DFT results

PBEsol run on CsCaI₂Br in Pmmm, orthorhombic, (001) in-plane biaxial strain of -1% finished: energy relative to the unstrained cell = 1.083 meV/atom, mean in-plane stress, positive in tension = -0.405 GPa
rev-vdW-DF2 run on SnWO5 in Pmma, -2.4% biaxial strain in the (001) plane, other dimensions held (remark: doubtful) finished: energy relative to the unstrained cell = 19.22 meV/atom
PBEsol run on Ta2Nb2As4SbP3 in Cm, -1.5% biaxial strain in the (010) plane, other dimensions held finished: energy relative to the unstrained cell = 10.32 meV/atom, mean in-plane stress, positive in tension = -6.341 GPa
PET-OMat-S (machine-learned potential) run on ScAlO3 in C2/m, +4.5% biaxial strain in the (001) plane finished: energy relative to the unstrained cell = 43.49 meV/atom, mean in-plane stress, positive in tension = 12.52 GPa